Calculated properties

Formula  Space group  System  Functional  Remark  Result
Ag$_3$Cu$_2$NiSb$_2$  R3m, #160  -  r2SCAN meta-GGA  -  density of electronic states g(E) within roughly 0.2 eV on either side of the Fermi level 0.244 states/eV per atom
CuAuSn  I4/mmm  -  DFT (PBEsol)  -  density of electronic states g(E) within roughly 0.2 eV on either side of the Fermi level 0.296 states/eV per atom
orthorhombic FeB$_4$  -  under biaxial strain of -3% in the (001) plane  DFT (PBEsol)  -  density of electronic states g(E) within roughly 0.2 eV on either side of the Fermi level 0.317 states/eV per atom; strain-induced change in total energy 27.45 meV/atom; mean in-plane stress (negative in compression) -21.72 GPa
Hf2O3  C2/m  -1.5% uniaxial strain along [010]  r2SCAN meta-GGA  -  density of electronic states g(E) within roughly 0.2 eV on either side of the Fermi level 0.293 states/eV per atom; strain-induced change in total energy 1.529 meV/atom; uniaxial normal stress (compression negative) -2.813 GPa
Pt$_2$NiRu$_3$  R3m, #160  -  r2SCAN+rVV10  -  density of electronic states g(E) within roughly 0.2 eV on either side of the Fermi level 1.150 states/eV per atom
K$_2$TaCl$_6$  Fm$\bar{3}$m, #225  -  r2SCAN meta-GGA  -  density of electronic states g(E) within roughly 0.2 eV on either side of the Fermi level 0.990 states/eV per atom
KBa$_2$PtO$_6$  P4/mmm, #123  -  vdW-DF-cx  doubtful  density of electronic states g(E) within roughly 0.2 eV on either side of the Fermi level 1.030 states/eV per atom
Mn2PtNiN  P4/mmm  at 10 GPa  DFT (PBEsol)  -  density of electronic states g(E) within roughly 0.2 eV on either side of the Fermi level 0.953 states/eV per atom; spin polarisation near the Fermi level 31.91 %; Voigt–Reuss–Hill shear modulus 98.36 GPa; Young's modulus E in the Hill approximation 259.0 GPa; second-order elastic constant C$_{11}$ 337.4 GPa; second-order elastic constant C$_{12}$ 147.1 GPa
V$_2$CrS$_4$Se$_2$  P3m1, #156  under biaxial strain of +2.25% in the (0001) plane  rev-vdW-DF2  -  density of electronic states g(E) within roughly 0.2 eV on either side of the Fermi level 0.478 states/eV per atom; spin polarisation near the Fermi level -47.97 %; largest atomic spin magnetic moment 0.713 μB; strain-induced change in total energy 10.98 meV/atom; mean in-plane stress (negative in compression) 4.288 GPa
Ba$_2$PtCu  R3m, #160  -  DFT-LDA  -  density of electronic states g(E) within roughly 0.2 eV on either side of the Fermi level 0.939 states/eV per atom; average Fermi velocity 2.917 10⁵ m/s
Ag$_3$Cu$_5$  P2/m, #10  under biaxial strain of +3% in the (001) plane  r2SCAN meta-GGA  doubtful: the k-mesh, or the interpolation on it, may be too coarse  density of electronic states g(E) within roughly 0.2 eV on either side of the Fermi level 0.287 states/eV per atom
MgRh$_4$Al$_3$  Cmmm, #65  under biaxial strain of +1.5% in the (001) plane  HSE06 hybrid DFT  -  density of electronic states g(E) within roughly 0.2 eV on either side of the Fermi level 0.134 states/eV per atom
FeCo$_5$Ga$_4$  P4/mmm, #123  (100) in-plane biaxial strain of +1.6%, no out-of-plane cell relaxation  DFT (PBEsol)  -  density of electronic states g(E) within roughly 0.2 eV on either side of the Fermi level 0.530 states/eV per atom; spin polarisation near the Fermi level 16.06 %; largest atomic spin magnetic moment 2.799 μB; mean in-plane stress (negative in compression) 6.409 GPa
Cu3Sb  P63/mmc  -  r2SCAN meta-GGA  -  density of electronic states g(E) within roughly 0.2 eV on either side of the Fermi level 0.236 states/eV per atom
Hf$_2$TaS$_2$Se$_4$  Cm, #8  -  r2SCAN-L  -  density of electronic states g(E) within roughly 0.2 eV on either side of the Fermi level 0.321 states/eV per atom
Hf$_2$W  C2/m, #12  -  HSE06 hybrid DFT  -  density of electronic states g(E) within roughly 0.2 eV on either side of the Fermi level 0.578 states/eV per atom